DFT results

substitutional Al on an Si site at the coincidence interface between Pnma NiSi(010) and Ta-terminated WC-type TaN(0001), one solute atom per 1.42 nm², with TaN strained 3.5% and -3% to fit a 5:19 surface-cell match at 7.4° rotation by DFT-PBEsol (remark: not checked against measurements; an idealized interface, with no sites tried inside the TaN) -> energy of the solute at its most stable segregation site minus that on a substitutional site in bulk NiSi -0.12 eV
substitutional Ru on Ni sites at the (101) twin boundary of MnP-type NiSi, solute on the roomiest Ni site, 1.01 nm² of boundary per solute atom by DFT (r2SCAN) (remark: not checked against measurements) -> energy change on moving the solute from a substitutional site in bulk NiSi to the segregation site 0.32 eV